[PET-OMat-S (machine-learned potential)] Ca2MgPd3As4 [P-4m2], Pd-site Au (4-fold site), substituted fraction x = 1/12: substitution energy = 0.48 eV
[hybrid DFT (HSE06)] Cd4S3Te [R3m], Cl substituting for S (site 2 of 3), 1 in 12: calculated widest gap near the Fermi level = 0.565 eV, calculated gap between filled and empty levels = 0.000 eV
[hybrid DFT (HSE06)] PtAg [Pmmn], Ag-site Au, substituted fraction x = 1/16: density of states within about 0.4 eV of the Fermi level = 0.329 states/eV per atom
[hybrid DFT (HSE06)] ordered Sn0.3125Ge0.5625Si0.125 [Cm], neutral Sn antisite on the Ge site (site 7 of 9), 48-atom supercell, elemental reference states (remark: doubtful: it includes the strain energy of another functional's geometry): formation energy = -0.01 eV